Computed values

Compound; Symmetry; System; Theory; Theoretical smallest direct gap [eV]
BaAlGeH; P3m1, no. 156; -2.25% uniaxial strain along [0001]; GW (G₀W₀@PBE); 1.413